Calculated properties

Calculations on Mo2S3Se [P3m1, #156] with HSE06@PBE yield a computed smallest direct gap of 1.870 eV.
Calculations on Ta2CoNiSi2 [R3m] (+1.12% shear strain between [11-20] and [1-100]) with DFT-PBEsol yield a mean distance to the nearest neighbour of 2.405 Å, a shortest distance from Ta to its first shell of neighbours of 2.394 Å and a longest distance from Ta to its first shell of neighbours of 2.439 Å.
Calculations on CdZn3SSe3 [R3m] (+2% uniaxial strain along [1-100]) with DFT-r2SCAN yield a volume of 23 Å³ per atom.
With PBE+D3(BJ), we obtain for NbSnS2Se2 [P2/m, #10] (-2.4% biaxial strain in the (100) plane) a lattice constant a of 5.880 Å, a lattice constant b of 3.495 Å, a lattice constant c of 6.378 Å, a density of 5.495 g/cm³, a mean distance to the nearest neighbour of 2.523 Å and a shortest distance from Sn to its first shell of neighbours of 2.583 Å.